formula & symmetry & case & method & remark & result \\
\hline
Sc$_4$Co$_3$Zn & P4/mmm, #123 & Ag$_{Zn}$ defect, 1/4 substitution & r2SCAN+rVV10 & - & electronic density of states near the Fermi level (within about 0.4 eV) 0.488 states/eV per atom; degree of spin polarisation around E$_F$ 16.74 %; largest local spin magnetic moment μ$_{spin}$ 1.211 Bohr magnetons \\
HfZrTi$_3$N$_5$ & I4mm, #107 & - & HSE06 & - & electronic density of states near the Fermi level (within about 0.4 eV) 0.335 states/eV per atom \\
Hf4ZnInN2 & P-6m2 & - & HSEsol & - & electronic density of states near the Fermi level (within about 0.4 eV) 0.260 states/eV per atom \\
tungsten dioxide & Fm$\bar{3}$m, #225 & - & r2SCAN & - & electronic density of states near the Fermi level (within about 0.4 eV) 1.291 states/eV per atom \\
MgLa$_2$N$_2$ & I4/mmm, #139 & Mn$_{Mg}$ defect, 1/5 substitution & PBEsol & - & electronic density of states near the Fermi level (within about 0.4 eV) 0.378 states/eV per atom; degree of spin polarisation around E$_F$ -7.84 %; total spin magnetic moment of the cell 3.128 Bohr magnetons; largest local spin magnetic moment μ$_{spin}$ 2.806 Bohr magnetons \\
YRh$_2$Ga$_2$ & Cmme, #67 & - & r2SCAN & - & electronic density of states near the Fermi level (within about 0.4 eV) 0.477 states/eV per atom \\
LaAu$_{10}$Ag$_2$ & P$\bar{1}$, #2 & H$_{i}^{0}$ defect, 26-atom simulation cell & r2SCAN & - & electronic density of states near the Fermi level (within about 0.4 eV) 0.289 states/eV per atom \\
Al2AsSb & Cm & Bi substituting for Sb (site 1 of 3), 1 in 8 & HSE06 & - & electronic density of states near the Fermi level (within about 0.4 eV) 0.251 states/eV per atom \\
Fe$_3$RuZn$_{12}$ & Amm2, #38 & - & r2SCAN & not the ground state & electronic density of states near the Fermi level (within about 0.4 eV) 0.397 states/eV per atom; degree of spin polarisation around E$_F$ -32.74 %; largest local spin magnetic moment μ$_{spin}$ 2.441 Bohr magnetons \\
Pd6SnBi2 & Cm & - & HSE06 & - & electronic density of states near the Fermi level (within about 0.4 eV) 0.267 states/eV per atom \\
Ni$_2$AgTe$_3$ & P$\bar{3}$m1, #164 & S$_{Te}$ defect, 1/18 substitution & vdW-DF2 & - & electronic density of states near the Fermi level (within about 0.4 eV) 0.371 states/eV per atom \\
Pd3AgCu4In4 & P3m1 & - & TASK & - & electronic density of states near the Fermi level (within about 0.4 eV) 0.300 states/eV per atom \\
LaPt$_2$B & P3$_2$12, #153 & Sr$_{La}$ defect, 1/9 substitution & HSE06 & - & electronic density of states near the Fermi level (within about 0.4 eV) 0.219 states/eV per atom \\
InGaPSb & P3m1, #156 & - & PBEsol & - & electronic density of states near the Fermi level (within about 0.4 eV) 0.197 states/eV per atom \\
BaLaPd2Ga2 & P-3m1 & Co substituting for Pd, 1 in 8 & r2SCAN & - & electronic density of states near the Fermi level (within about 0.4 eV) 0.773 states/eV per atom \\
SrMg$_2$Rh$_2$ & P4/mbm, #127 & V$_{Sr}^{0}$ defect, 30-atom simulation cell & r2SCAN & - & electronic density of states near the Fermi level (within about 0.4 eV) 0.661 states/eV per atom \\